First-principles data

Task: estimate the HSE06-D3(BJ)//r²SCAN+rVV10 result for the reaction [C4H9S]* + HfCl4 → Cl* + [C4H9S]HfCl3 at a full inhibitor layer of butanethiol (bound by BuSH + OH* → C4H9S* + H2O; 5.2 per nm²), less one molecule per cell, on a-InGaZnO4 slab with 6.9 surface OH per nm² (simulation cell cross-section 1.16 nm²) (remark: not checked against measurements; from a constrained structure, not a true saddle; one patch of a glass that a learned potential made; the products lie above the transition state; the slab has a lower form; the top may be a constrained point on the way into the layer).
Answer: transition-state energy (relative to the separated reactants) -0.34 eV

Task: estimate the RPBE//rev-vdW-DF2 result for the splitting of surface-bound Ta(NH2)Br3 into surface-bound TaBr3 and NH2 on the nitrogen-terminated (10-11) face of the epsilon phase of TaN (remark: an earlier saddle may be higher; further bonds break past the saddle).
Answer: activation barrier from the adsorbed reactant 0.44 eV

Task: estimate the HSE06 ΔSCF on r²SCAN+rVV10 geometries result for an N atom (in C4H13HfN2O; bonded to 2 C and Hf, and to Hf of the surface; one of 2 alike) of the adsorbed product of the step O-Hf(NMe2)3* + H2O → O-Hf(NMe2)2(OH)* + HNMe2 (earlier: Hf(NMe2)4 binds at O-H and loses NMe2 as HNMe2) on hydroxylated monoclinic HfO2(-111), with 2.3 terminal OH and 2.3 bridging OH per nm² (coverage 0.76 per nm²) (remark: not checked against measurements; the product may have lower forms).
Answer: core-level N 1s binding-energy shift (relative to N bonded to 2 C and Hf in gaseous Hf(NMe2)4) 0.25 eV

Q: What does B2GP-PLYP-D3(BJ)//ωB97X-D3(BJ) give for the formation of the Fe(CO)⁺/Cl⁻ ion pair in electron collisions with free FeCl(CO) molecules (remark: not checked against measurements; spin-contaminated)?
A: The thermochemical threshold energy at 0 K is 7.49 eV.

Task: estimate the r²SCAN-D4//ωB97X-D3(BJ) result for the gas-phase dissociative ionization e⁻ + Cu(OEt) → Cu + OEt⁺ (rearranged) + 2 e⁻ (remark: not checked against measurements).
Answer: thermochemical threshold energy at 0 K 8.93 eV

Q: What does transition-state theory on ωB97M-V//PBE0-D3(BJ) give for the gas-phase reaction Zr(NEtMe)4 + H2O → Zr(NEtMe)3(OH) + HNEtMe (remark: not checked against measurements; the reactants first form a complex; the barrier from the reactants' complex may be much higher)?
A: The log10 of the rate per molecule in s⁻¹ under 100 Pa of the co-reactant (200 °C) is 4.8, the log10 of the rate per molecule in s⁻¹ under 100 Pa of the co-reactant (300 °C) is 4.3 and the log10 of the rate per molecule in s⁻¹ under 100 Pa of the co-reactant (400 °C) is 4.0.

Task: estimate the r²SCAN+rVV10 result for RuCp2 adsorbed on hydroxylated wurtzite ZnO(0001), with 5.6 bridging OH per nm² (adsorbed as the whole molecule, 0.92 per square nanometre) (remark: the slab has an unscreened polarization field).
Answer: deformation energy of the surface 0.04 eV, deformation energy of the adsorbate 0.00 eV, interaction energy of the deformed adsorbate and surface -0.81 eV and nonlocal dispersion term of the adsorption energy -0.51 eV

Q: What does RPBE on r²SCAN geometries give for vacancy-mediated migration of aluminum in N3Ta4 (space group I4/mmm) (ordered alloy, substitutional on Ta sites and paired with V_Ta, chemical-potential limits at the pure elements or where vacancies form spontaneously, no competing phases considered) (remark: the same calculation in r2SCAN missed its lab check; diffusion in real samples may be far faster)?
A: The activation energy of diffusion with equilibrium vacancies (Ta-rich) is 3.71 eV and the activation energy of diffusion with equilibrium vacancies (N-rich) is 3.62 eV.

Task: estimate the B2GP-PLYP-D3(BJ)//ωB97X-D3(BJ) result for SbBr → Sb + Br (gas phase) (remark: not checked against measurements).
Answer: bond dissociation energy at 0 K 2.61 eV

Q: What does r²SCAN+rVV10 give for Li/Nb co-substituted wurtzite GaN with cation-site fractions of 12.5% Li and 12.5% Nb (stress-free, single Ga36Li6Nb6N48 special quasirandom structure, collective polarization reversal through the hexagonal-BN-like intermediate) (remark: not checked against measurements)?
A: The switching barrier is 209.2 meV per formula unit, the energy of the reversed state relative to the start, with the dopants left in place is -11.8 meV per formula unit and the spontaneous polarization (half the charge switched along c) is 116.7 μC/cm².

Q: What does B2GP-PLYP-D3(BJ)//ωB97X-D3(BJ) give for the reaction Al(CF3)Cl2(g) + e⁻ → Al(CF3)Cl(g) + Cl⁻(g) (remark: not checked against measurements)?
A: The thermochemical threshold energy at 0 K is 1.42 eV.

Task: estimate the PBEsol on rescaled r²SCAN geometries result for AlRh (space group Pm-3m).
Answer: bulk density of states at the Fermi level 0.233 states/(eV atom)

Q: What does r2SCAN meta-GGA give for Ta at the Σ5 (210)/[001] symmetric tilt GB in body-centred cubic Mo (Γ = 1/0.89 atoms/nm²) (remark: only its sign was checked against measurements)?
A: The Rice-Wang change in the work of separation per solute atom (negative if embrittling) (solute at its most stable site on either fracture surface) is 0.11 eV and the change in the work of separation per area (solute at its most stable site on either fracture surface) is 0.02 J/m².

Task: estimate the r²SCAN on r²SCAN+rVV10 geometries result for one N2 molecule in hydrogenated amorphous silicon carbonitride (SiCN:H) with 39% H (modelled as Si36N22C28H54) (remark: not checked against measurements; the glass is a bond-switching model; in some cells the top is approximate, as no saddle converged, or a lower path may be missing).
Answer: barrier to permeation (highest point of the easiest path through the glass, relative to the free gas, median over 5 cells) 0.70 eV and barrier to diffusion (highest point of the easiest path through the glass, relative to the lowest site, median over 5 cells) 0.65 eV

Q: What does RPBE + harmonic transition-state theory on rescaled rev-vdW-DF2 geometries and vibrations give for N out-diffusion at Si-terminated TaSi2(10-12) (N areal density 1.0 nm⁻², from the energetically preferred site 2.15–4.3 Å below the surface to that in the top 2.15 Å) (remark: not checked against measurements; rough, as the saddle is mainly a motion of other atoms; the saddle leads to a state with a displaced host atom)?
A: The log10 of the rate constant in s⁻¹ (200 °C) is 9.8, the log10 of the rate constant in s⁻¹ (300 °C) is 10.4 and the log10 of the rate constant in s⁻¹ (400 °C) is 10.8.

Task: estimate the DD-PBE0 on HSE06 geometries result for a vacancy of Si next to interstitial F in 4H-SiC (space group P63mc) (4H polytype, charge -2, spin 1/2, on the quasi-cubic site of Si, about Cs symmetry, nucleus: Si with 4 C at 1.82 to 1.90 Å, 1.82 Å from the atom with the most spin, mean of 2 alike) (remark: the isotropic part lacks core polarization).
Answer: isotropic ²⁹Si hyperfine coupling a 28.1 MHz and axial ²⁹Si hyperfine coupling b (A∥ = a + 2b) 0.47 MHz

Q: What does r²SCAN+rVV10 give for C on S's site beside C on S's site in the same plane in free-standing monolayer 2H-MoS2 (remark: a lower bound, as the guest's own compounds aren't counted; not checked against measurements)?
A: The formation energy when neutral (Mo-rich, with C from graphite) is 4.95 eV and the formation energy when neutral (S-rich, with C from graphite) is 7.72 eV.

Q: What does r2SCAN meta-GGA give for a Ga atom (neighbours O at 1.81, 1.84 and 1.91 Å; nearest metal Ga at 3.04 Å; 1.77 Å from the defect) with the most spin in its sphere at an O vacancy (charge +1; the missing O was bonded to 1 In and 2 Ga; nearest metals Ga at 1.8 Å, Ga at 2.0 Å, In at 2.3 Å, Ga at 3.4 Å and Zn at 3.6 Å) in non-crystalline In–Ga–Zn oxide with [In]:[Ga]:[Zn] = 2:3:1 (remark: a learned potential made the glass; this form is never the stable one in HSE06)?
A: The net s spin on the atom (in its PAW sphere) is 0.099 electrons, the net p spin on the atom (in its PAW sphere) is 0.097 electrons and the net d spin on the atom (in its PAW sphere) is 0.006 electrons.

Q: What does HSE06 on r²SCAN geometries give for an extra Al atom in amorphous Al3O3N (charge +3, Fermi level at mid-gap, mean over cells' lowest sites) (remark: not checked against measurements; a learned potential made the glass; the glass settled further in some cells)?
A: The solution energy (against a free Al atom) is -4.64 eV.

Q: What does DFT-LDA give for polar orthorhombic (Pca21) HfO2 with Al on 6.25% of the cation sites and compensating vacancies on 1.56% of the O sites (stress-free, one quasi-random Hf30Al2O63 cell, uniform polarization reversal with the polar and spacer layers swapping roles) (remark: not checked against measurements)?
A: The energy of the reversed state relative to the start, with the dopants left in place is 25.6 meV per formula unit and the spontaneous polarization (half the charge switched along c) is 48.7 μC/cm².

Task: estimate the ωB97M-V/SMD//B3LYP-D4 result for the transition state in the aqueous cleavage of the Ge-H bond of GeH(SiH3)2-H (a cluster model of SiGe) by water (3 further explicit waters, in pure water, direct path with no adduct; at this point: Ge-O forms, Ge-H breaks and 4 H transfers).
Answer: Ge-H Wiberg bond order (bond to the leaving group) 0.53, intrinsic atomic orbital charge on the central Ge 0.27 e, intrinsic atomic orbital charge on the leaving H -0.30 e and Ge-O Wiberg bond order (forming bond) 0.36

Task: estimate the r2SCAN meta-GGA result for an O vacancy with 2 added F near the a-SiO2/a-InGaZnO4 interface (model 2) (depth in a-SiO2 = 1.8 Å, relative to interface 2) (remark: one site in one model; not checked against measurements).
Answer: binding energy (positive if bound) relative to 2 free F atoms (charge 0 before and after) 10.21 eV, binding energy (positive if bound) relative to 2 free F atoms (Fermi level at the VBM of amorphous InGaZnO4) 6.28 eV, binding energy (positive if bound) relative to 2 free F atoms (Fermi level at mid-gap of amorphous InGaZnO4) 7.79 eV and binding energy (positive if bound) relative to 2 free F atoms (Fermi level at the CBM of amorphous InGaZnO4) 9.30 eV

Q: What does ωB97M-V//ωB97X-D3(BJ) give for gaseous IrBr3⁺ (cation of: iridium tribromide) (remark: a ground state's spin is unsure)?
A: The ground-state spin multiplicity is 4.

Q: What does HISS give for a peroxy linkage formed by self-trapped holes (charge state +2) in an amorphous oxide of In and Ga in the atomic ratio 2:1 (within a few Å of a VBM O site (initial bond lengths: O–Ga 1.88 Å, O–In 2.09 and 2.55 Å), EF = E_CBM, vs. defect-free film) (remark: a learned potential made the glass; not checked against measurements, and a related check on crystals missed; one site in one model)?
A: The formation energy (charge +2) is 3.19 eV.